Computed values

Compound  Symmetry  System  Method  Remark  Result
monoclinic HfO2  #14  Si_Hf defect, spin magnetic moments of 1 and 0 μB in charge states -1 and -2, respectively  HISS  this method missed its lab check  charge-state transition level (-/2-) referenced to the VBM 5.81 eV; charge-state transition level (-/2-) under the CBM 0.76 eV
4H-SiC  -  nearest-neighbor C_Si–F_C pair, lowest formation energy configuration for each q  DD-r2SCAN  not checked against measurements  charge-state transition level (+/0) referenced to the VBM 2.17 eV; pressure coefficient of the (+1/0) charge transition level with respect to the valence band edge 1 meV/GPa; pressure derivative of the (+1/0) level depth below the conduction-band minimum 2 meV/GPa